Task: estimate the WC result for PbCaSr2O (P4/mmm, no. 123).
Answer: frequency of the highest optical mode at Γ in the computed cell 282.7 1/cm

Task: estimate the PBEsol result for MgO (Fm-3m).
Answer: frequency of the highest optical mode at Γ in the computed cell 534.7 1/cm